[DFT (r2SCAN)] Ni3Si in Pm-3m, Na impurity, rich limits from the elemental reference phases or the onset of spontaneous vacancy formation, neglecting secondary compound phases (remark: this method missed its lab check; this route is in doubt): Ni-rich equilibrium activation enthalpy of diffusion via V_Ni, with its most stable site as the zero of energy = 3.22 eV, equilibrium activation energy Q for diffusion via Ni vacancies in the Si-rich limit, measured from its lowest-energy site = 1.83 eV
[optB86b-vdW on r²SCAN geometries] Ni2Si in Pnma, dissolved Ge, rich limits set by the pure elements or spontaneous vacancies, ignoring other compounds (remark: the same calculation in r2SCAN missed its lab check): Ni-rich equilibrium activation enthalpy of diffusion via V_Ni, with its most stable site as the zero of energy = 5.33 eV, equilibrium activation energy Q for diffusion via Ni vacancies in the Si-rich limit, measured from its lowest-energy site = 2.11 eV
[DFT (r2SCAN)] Al3Ni2 in P-3m1, Ge impurity, rich limits from the elemental reference phases or the onset of spontaneous vacancy formation, neglecting secondary compound phases (remark: this method missed its lab check; this route is in doubt): Ni-rich equilibrium activation enthalpy of diffusion via V_Ni, with its most stable site as the zero of energy = 7.43 eV, equilibrium activation energy Q for diffusion via Al vacancies in the Ni-rich limit, measured from its lowest-energy site = 2.85 eV, equilibrium activation energy Q for diffusion via Ni vacancies in the Al-rich limit, measured from its lowest-energy site = 3.20 eV, Al-rich equilibrium activation enthalpy of diffusion via V_Al, with its most stable site as the zero of energy = 3.94 eV